[HSE06 ΔSCF on r2SCAN geometries] a-Ga-Zn-O (cation ratio Ga:Zn = 1:2), Ga atom (neighbours O at 1.87, 1.89, 1.95 and 2.12 Å; H at 1.73 Å; nearest metal Zn at 2.69 Å; 1.73 Å from the defect) at an O vacancy holding one H (charge +1; as H on metal; the missing O was bonded to 2 Ga and 1 Zn; nearest metals Zn at 1.9 Å, Ga at 2.0 Å, Ga at 2.4 Å, Zn at 3.2 Å and Ga at 3.3 Å) (remark: not checked against measurements; a learned potential made the glass; without the cell's charged background, about 0.2 eV higher per unit of positive charge): Ga 2p binding energy relative to the average for gallium in the defect-free film = 0.47 eV
[HSE06 ΔSCF on r2SCAN geometries] amorphous In-Ga-Zn oxide (In:Ga:Zn = 1:2:1), metal with a share of the trapped electrons at interstitial H (charge -1; with two electrons trapped on metals) (remark: not checked against measurements; a learned potential made the glass; without the cell's charged background, about 0.2 eV higher per unit of positive charge; some sites may ionize in a larger cell; most sites include a lasting rearrangement of the glass; most sites are probably less stable than at charge +1): mean Ga 2p core-level binding-energy shift over 17 Ga sites (relative to the Ga mean in the defect-free film) = -0.51 eV, lowest Ga 2p binding energy shift among 17 Ga sites with respect to the Ga average in the defect-free film = -1.23 eV, Ga 2p chemical shift with respect to the average Ga 2p binding energy in the defect-free film, highest of 17 sites where that atom is gallium = 0.00 eV, mean In 3d core-level binding-energy shift over 27 In sites (relative to the In mean in the defect-free film) = -0.47 eV, lowest In 3d binding energy shift among 27 In sites with respect to the In average in the defect-free film = -1.04 eV, In 3d chemical shift with respect to the average In 3d binding energy in the defect-free film, highest of 27 sites where that atom is indium = 0.34 eV
[PBEsol ΔSCF on HSE06 geometries] Al2O3 on (0001)-oriented Al0.25Ga0.75N, Ga atom (bonded to 3 N at 1.99 to 2.12 Å and 1 Al at 2.76 Å; 1.8 Å from the defect's centre; 3.3 Å into the Al0.25Ga0.75N from the interface at the Ga face (0001) of Al0.25Ga0.75N) at an N vacancy (charge -1; 4.0 Å into the Al0.25Ga0.75N from the interface at the Ga face (0001) of Al0.25Ga0.75N) in a stack (remark: atoms' shifts narrowly missed their lab check; one small model of the interface; the glass has partly ordered): ΔE_B(Ga 2p) with respect to the mean E_B inside the Al0.25Ga0.75N without the defect = -0.95 eV, initial-state contribution to the Ga 2p core-level shift relative to the mean line position inside defect-free Al0.25Ga0.75N = -0.45 eV, screening part of ΔBE(Ga 2p) vs. avg. BE inside defect-free Al0.25Ga0.75N = -0.50 eV
[HSE06 ΔSCF on r2SCAN geometries] amorphous In-Ga oxide (In:Ga = 1:5), Ga atom (with a share of the trapped electrons; neighbours O at 1.88, 1.97 and 2.03 Å; nearest metal Ga at 2.52 Å; 1.51 Å from the defect) at an O vacancy with one H 2.2 Å away (charge -1; as H on metal; the missing O was bonded to 3 Ga; the metals nearest to the vacant site are Ga at 1.5 Å, Ga at 1.6 Å, Ga at 2.2 Å, In at 3.2 Å and Ga at 3.4 Å) (remark: not checked against measurements; a learned potential made the glass; metals trap two of the electrons, and in HSE06 such forms are almost never as stable as charge +1; without the cell's charged background, about 0.2 eV higher per unit of positive charge): Ga 2p binding energy relative to the average for gallium in the defect-free film = -0.37 eV
[LAK ΔSCF on r2SCAN geometries] a-In-Ga-O (cation ratio In:Ga = 1:1), Ga atom (with a share of the trapped electrons; neighbours O at 1.91, 1.92, 2.04 and 2.08 Å; nearest metal Ga at 3.00 Å; 1.52 Å from the defect) at an O vacancy (charge 0; the missing O was bonded to 3 In and 1 Ga; nearest metals Ga at 1.5 Å, In at 2.0 Å, In at 2.4 Å, In at 2.5 Å and Ga at 3.5 Å) (remark: not checked against measurements; a learned potential made the glass): Ga 2p binding energy relative to the average for gallium in the defect-free film = -0.60 eV
[HSE06 ΔSCF on r2SCAN geometries] cubic gallium(III) phosphide, Cd incorporated on the Ga sublattice complexed with N incorporated on the P sublattice, charge -1, atom: Ga with 1 N at 1.99 Å and 3 P at 2.39 to 2.42 Å, 2.0 Å from the defect (remark: such values missed their lab check, which had only other elements; one k-point can split like atoms by about 0.3 eV): ΔBE(Ga 2p) vs. defect-free bulk = -0.14 eV
[LAK ΔSCF on r2SCAN geometries] a-Ga-Zn-O (cation ratio Ga:Zn = 1:1), Ga atom (with a share of the trapped electrons; neighbours O at 1.87, 1.89 and 2.07 Å; nearest metal Ga at 2.54 Å; 4.54 Å from the defect) at interstitial H (charge -1; as a hydroxyl; nearest metals Ga at 2.4 Å, Ga at 2.6 Å, Zn at 2.7 Å, Ga at 2.8 Å and Ga at 2.8 Å) (remark: not checked against measurements; a learned potential made the glass; metals trap two of the electrons; without the cell's charged background, about 0.2 eV higher per unit of positive charge): Ga 2p binding energy relative to the average for gallium in the defect-free film = -0.31 eV
[PBEsol ΔSCF on HSE06 geometries] amorphous Al2O3 film on amorphous InGaZnO4, Ga atom (bonded to 3 O at 1.79 to 1.83 Å and 1 F at 1.91 Å; bonded to the added F; 0.4 Å into the amorphous InGaZnO4 from the interface) at an O vacancy with added F (charge +1; 0.9 Å into the amorphous Al2O3 from the interface) in a stack (remark: atoms' shifts narrowly missed their lab check; one small model of the interface; includes a wider rearrangement of the stack; atoms move off their sites): Ga 2p core-electron binding energy shift (ΔCEBE), zeroed at the interior average of the amorphous InGaZnO4 film without the defect = 0.37 eV, initial-state (IS) core-level shift ΔE_IS of Ga 2p, with the mean binding energy inside the defect-free amorphous InGaZnO4 taken as zero = 0.11 eV, final-state contribution to the Ga 2p core-level shift relative to the mean line inside defect-free amorphous InGaZnO4 = 0.26 eV
[PBEsol ΔSCF on r2SCAN geometries] beta-gallium(III) oxide, Pt incorporated on the Ga sublattice, charge +1, on the Ga site with 6 O at 1.94 to 2.07 Å, atom: Ga with 6 O at 1.91 to 2.13 Å, 3.1 Å from the defect (remark: such values missed their lab check, which had only other elements): Ga 2p XPS chemical shift vs. the equivalent site in the defect-free crystal = 0.39 eV, ΔE_B(Ga 2p) relative to the perfect-crystal Ga site average = 0.33 eV
[r2SCAN ΔSCF] wurtzite GaN [P63mc], In on Ga's site next to interstitial Ga, charge +1, atom: Ga with 3 N at 1.90 to 2.13 Å and 5 Ga at 2.24 to 2.64 Å, part of the defect (remark: such values missed their lab check, which had only other elements): ΔBE(Ga 2p) vs. defect-free bulk = 0.45 eV, initial-state term of ΔE_B(Ga 2p) (defective minus perfect crystal) = 0.98 eV, final-state contribution to the Ga 2p core-level shift relative to the perfect crystal = -0.53 eV
[r2SCAN ΔSCF] a-InGaZnO4 cooled at a rate of 3 × 10¹² K/s, Ga atom (neighbours O at 1.83, 1.86, 1.88 and 1.91 Å; nearest metal Ga at 2.84 Å; 2.13 Å from the defect) at an O vacancy (charge +2; the missing O was bonded to 1 Ga and 2 Zn; nearest metals Zn at 2.1 Å, Ga at 2.1 Å, Zn at 2.9 Å, In at 2.9 Å and Ga at 3.1 Å) (remark: not checked against measurements; a learned potential made the glass; includes a lasting rearrangement of the glass; without the cell's charged background, about 0.2 eV higher per unit of positive charge): Ga 2p binding energy relative to the average for gallium in the defect-free film = 0.47 eV
[r2SCAN ΔSCF] a-Ga-Zn-O (cation ratio Ga:Zn = 2:1), Ga atom (neighbours O at 1.88, 1.90, 1.98 and 2.01 Å; H at 1.65 Å; nearest metal Ga at 2.95 Å; 1.65 Å from the defect) at an O vacancy holding two H (charge +2; as one H on metal and a hydroxyl; the missing O was bonded to 2 Ga and 1 Zn; nearest metals Zn at 1.7 Å, Ga at 1.8 Å, Ga at 3.1 Å, Ga at 3.3 Å and Ga at 3.3 Å) (remark: not checked against measurements; a learned potential made the glass; includes a lasting rearrangement of the glass; without the cell's charged background, about 0.2 eV higher per unit of positive charge): Ga 2p binding energy relative to the average for gallium in the defect-free film = 0.02 eV
[PBEsol ΔSCF on HSE06 geometries] amorphous HfO2 film on amorphous In3GaZn2O8, Ga atom (bonded to 4 O at 1.85 to 1.89 Å and 1 F at 2.17 Å; bonded to the added F; 3.6 Å into the amorphous In3GaZn2O8 from the interface) at an O vacancy with added F (charge +1; 2.8 Å into the amorphous In3GaZn2O8 from the interface) in a stack (remark: atoms' shifts narrowly missed their lab check; one small model of the interface): Ga 2p BE shift vs. the same atom without the defect = 0.49 eV, initial-state contribution to the Ga 2p core-level shift relative to the same atom without the defect = 0.47 eV, final-state (screening) contribution to the Ga 2p binding energy shift relative to the same atom in the defect-free structure = 0.02 eV
[PBEsol ΔSCF on HSE06 geometries] pseudomorphic Al0.25Ga0.75N on GaN(0001), Ga atom (bonded to 4 N at 1.93 to 1.96 Å; 2.4 Å from the defect's centre; 3.5 Å into the GaN from the interface at the Ga face (0001) of GaN) at interstitial H (charge +1; 5.0 Å into the GaN from the interface at the Ga face (0001) of GaN) in a stack (remark: atoms' shifts narrowly missed their lab check; one small model of the interface; the alloy is an ordered stand-in): ΔE_B(Ga 2p) with respect to the mean E_B inside the GaN without the defect = 0.38 eV, initial-state contribution to the Ga 2p core-level shift relative to the mean line position inside defect-free GaN = 0.38 eV, screening part of ΔBE(Ga 2p) vs. avg. BE inside defect-free GaN = 0.00 eV
[r2SCAN ΔSCF] amorphous In-Ga oxide (In:Ga = 1:2), Ga atom (with a share of the trapped electrons; neighbours O at 1.86, 1.91 and 2.28 Å; H at 1.79 Å; nearest metal Ga at 2.47 Å; 1.38 Å from the defect) at an O vacancy holding one H (charge -1; as H on metal; the missing O was bonded to 2 Ga; nearest metals Ga at 1.4 Å, Ga at 1.7 Å, Ga at 2.6 Å, In at 2.9 Å and In at 3.5 Å) (remark: not checked against measurements; a learned potential made the glass; metals trap two of the electrons, and in HSE06 such forms are almost never as stable as charge +1; without the cell's charged background, about 0.2 eV higher per unit of positive charge): Ga 2p binding energy relative to the average for gallium in the defect-free film = -0.60 eV
[LAK ΔSCF on r2SCAN geometries] amorphous InGaZnO_x (In/Ga/Zn molar ratio 1/1/2), Ga atom (neighbours O at 1.83, 1.83, 1.83 and 1.93 Å; nearest metal Ga at 2.90 Å; 2.41 Å from the defect) at interstitial H (charge +1; as a hydroxyl; nearest metals Ga at 2.4 Å, Zn at 2.5 Å, Ga at 2.7 Å, Zn at 2.8 Å and In at 2.9 Å) (remark: not checked against measurements; a learned potential made the glass; without the cell's charged background, about 0.2 eV higher per unit of positive charge): Ga 2p binding energy relative to the average for gallium in the defect-free film = 0.58 eV
[PBEsol ΔSCF on HSE06 geometries] Al2O3 on (0001)-oriented GaN, Ga atom (bonded to 2 N at 1.92 to 1.95 Å and 2 O at 1.93 to 1.97 Å; 1.8 Å from the defect's centre; 0.9 Å into the GaN from the interface at the Ga face (0001) of GaN) at an N vacancy (charge +3; 1.5 Å into the GaN from the interface at the Ga face (0001) of GaN) in a stack (remark: atoms' shifts narrowly missed their lab check; one small model of the interface; the glass has partly ordered; includes a wider rearrangement of the stack; atoms move off their sites): Ga 2p BE shift vs. the same atom without the defect = 1.56 eV, initial-state contribution to the Ga 2p core-level shift relative to the same atom without the defect = 1.51 eV, final-state (screening) contribution to the Ga 2p binding energy shift relative to the same atom in the defect-free structure = 0.05 eV
[r2SCAN ΔSCF] a-In-Ga-O (cation ratio In:Ga = 2:1), Ga atom (with a share of the trapped electrons; neighbours O at 1.86, 1.91 and 1.98 Å; nearest metal In at 2.62 Å; 2.75 Å from the defect) at an O vacancy holding one H (charge -1; as H on metal; the missing O was bonded to 2 In and 1 Ga; nearest metals In at 1.9 Å, In at 2.0 Å, Ga at 2.8 Å, In at 3.4 Å and In at 3.4 Å) (remark: not checked against measurements; a learned potential made the glass; it may ionize in a larger cell; metals trap two of the electrons, and in HSE06 such forms are almost never as stable as charge +1; includes a lasting rearrangement of the glass; without the cell's charged background, about 0.2 eV higher per unit of positive charge): Ga 2p binding energy relative to the average for gallium in the defect-free film = -0.65 eV
[r2SCAN ΔSCF] amorphous InGaZnO_x (In/Ga/Zn molar ratio 4/1/1), Ga atom (neighbours O at 1.80, 1.85 and 1.89 Å; H at 1.64 Å; nearest metal In at 3.36 Å; 1.64 Å from the defect) at interstitial H (charge -1; as H on metal; nearest metals Ga at 1.6 Å, In at 2.0 Å, In at 3.1 Å, In at 3.3 Å and In at 3.4 Å) (remark: not checked against measurements; a learned potential made the glass; usually not the lowest form at this charge; includes a lasting rearrangement of the glass; without the cell's charged background, about 0.2 eV higher per unit of positive charge): Ga 2p binding energy relative to the average for gallium in the defect-free film = 0.07 eV
[LAK ΔSCF on r2SCAN geometries] a-Ga-Zn-O (cation ratio Ga:Zn = 5:1), Ga atom (neighbours O at 1.88, 1.90, 1.94 and 1.97 Å; H at 1.74 Å; nearest metal Ga at 2.93 Å; 1.74 Å from the defect) at an O vacancy holding two H (charge 0; as two H on metals; the missing O was bonded to 3 Ga; nearest metals Ga at 1.7 Å, Ga at 1.9 Å, Ga at 2.1 Å, Zn at 2.9 Å and Ga at 3.0 Å) (remark: not checked against measurements; a learned potential made the glass): Ga 2p binding energy relative to the average for gallium in the defect-free film = 0.01 eV
[LAK ΔSCF on r2SCAN geometries] amorphous InGaZnO_x (In/Ga/Zn molar ratio 1/3/6), Ga atom (with a share of the trapped electrons; neighbours O at 1.86, 1.90, 1.99 and 2.11 Å; nearest metal In at 2.65 Å; 3.57 Å from the defect) at interstitial H (charge -1; as a hydroxyl; nearest metals Zn at 2.6 Å, Zn at 2.6 Å, Zn at 2.6 Å, Ga at 2.7 Å and Zn at 2.7 Å) (remark: not checked against measurements; a learned potential made the glass; metals trap two of the electrons, and in HSE06 such forms are almost never as stable as charge +1; includes a lasting rearrangement of the glass; without the cell's charged background, about 0.2 eV higher per unit of positive charge): Ga 2p binding energy relative to the average for gallium in the defect-free film = -0.56 eV
[r2SCAN ΔSCF] amorphous In-Ga-Zn oxide (In:Ga:Zn = 10:1:1), Ga atom (neighbours O at 1.81, 1.85, 1.86 and 1.87 Å; nearest metal In at 3.11 Å), defect-free, quenched sample 5 (remark: not checked against measurements; a learned potential made the glass): Ga 2p binding energy relative to the average for gallium in the defect-free film = 0.06 eV
[HSE06 ΔSCF] amorphous SiO2 on amorphous InGaZnO4 (model 2), Ga atom (bonded to 4 O at 1.75 to 1.94 Å; 3.3 Å from the defect's centre; 4.8 Å into the amorphous InGaZnO4 from the interface) at an O vacancy with added H (charge +3; 2.4 Å into the amorphous InGaZnO4 from the interface) in a stack (remark: atoms' shifts narrowly missed their lab check; one small model of the interface; includes a wider rearrangement of the stack; an unsure alignment; atoms move off their sites; the passivant doesn't stay bonded at the defect): Ga 2p BE shift vs. the same atom without the defect = 0.79 eV
[r2SCAN ΔSCF on HSE06 geometries] amorphous Al2O3 film on amorphous InGaZn4O7, Ga atom (bonded to 3 O at 1.87 to 1.91 Å and 1 N at 1.90 Å; bonded to the added N; 2.6 Å into the amorphous InGaZn4O7 from the interface) at an O vacancy with added N (charge -1; 0.9 Å into the amorphous InGaZn4O7 from the interface) in a stack (remark: atoms' shifts narrowly missed their lab check; one small model of the interface): Ga 2p BE shift vs. the same atom without the defect = -0.86 eV